{"formula": "Fe6MnGe", "sg": "P-6m2", "xc": "r2SCAN", "formation energy [eV/atom]": 0.09}
{"formula": "C4H12CuN2O4", "sg": "P21/c", "case": "at 2 GPa", "xc": "HSE06+D3", "remark": "doubtful: two programs disagree under rVV10", "mean electron effective mass [m_e]": 4.74}
{"formula": "Cd2GePbP4", "sg": "I-4", "case": "in the Zn2GePbP4 lattice", "xc": "r2SCAN", "calculated band gap [eV]": 0.95}
{"formula": "Zr4FeCu3", "sg": "P4/mmm", "xc": "PBEsol", "bulk modulus [GPa]": 136}
{"formula": "bromoform (CHBr3)", "sg": "P63", "xc": "LDA", "remark": "doubtful", "hole mass (harmonic mean over directions) [m_e]": 1.908}
{"formula": "GaAlCo2Ta8", "sg": "P422", "case": "(001)-plane biaxial strain: -3%, cell clamped out of plane", "xc": "r2SCAN+rVV10+SOC", "density of states within about 0.4 eV of the Fermi level [states/eV per atom]": 0.707}
{"formula": "In4Rb4As3P", "sg": "P1", "xc": "r2SCAN", "volume [Å³/atom]": 32.8}
{"formula": "Hf4SnS6Se4", "sg": "P3m1", "case": "at 0.5 GPa", "xc": "MVS", "calculated smallest direct gap [eV]": 2.045}